According to transition-state theory on ωB97M-V//r2SCAN+rVV10 with a CCSD(T) cluster correction, the etch step (*O)2Si(OH)2 + HF(g) → (*O)2SiF(OH) + H2O(g) (HF replacing OH, with a neighbouring group of the surface as the proton's relay) on SiO2(0001) (α-quartz) with a surface hydroxyl density of 9.7 nm⁻² in the form of geminal silanols (periodic surface cell, 1.44 nm² in area) (remark: r2SCAN+rVV10 missed its lab check on barriers; a lower path may exist) has a base-10 logarithm of the forward rate per unoccupied site in s⁻¹, from the gas at 1 Torr, 25 °C of -14.8, a base-10 logarithm of the forward rate per unoccupied site in s⁻¹, from the gas at 1 Torr, 250 °C of -7.6, a base-10 logarithm of the forward rate per unoccupied site in s⁻¹, from the gas at 1 Torr, 600 °C of -3.8, a log10(k/s⁻¹) from the adsorbed state at 25 °C of -11.5, a log10(k/s⁻¹) from the adsorbed state at 250 °C of -1.4 and a log10(k/s⁻¹) from the adsorbed state at 600 °C of 3.9.

According to transition-state theory on ωB97M-V//r2SCAN+rVV10, the etch step (*Si)2(*SiBr)SiBr + HBr(g) → (*Si)(*SiBr)SiBr2 + *SiH (HBr breaking the Si-Si back bond) on Si(100)-(2×1):Br with one Br on each dimer atom (periodic surface cell, 1.18 nm² in area) (remark: r2SCAN+rVV10 missed its lab check on barriers; a higher saddle may lie on the way; other bonds change too) has a base-10 logarithm of the forward rate per unoccupied site in s⁻¹, from the gas at 1 Torr, 25 °C of -31.6, a base-10 logarithm of the forward rate per unoccupied site in s⁻¹, from the gas at 1 Torr, 250 °C of -16.9, a base-10 logarithm of the forward rate per unoccupied site in s⁻¹, from the gas at 1 Torr, 600 °C of -9.0, a log10(k/s⁻¹) from the adsorbed state at 25 °C of -25.5 and a log10(k/s⁻¹) from the adsorbed state at 250 °C of -9.7.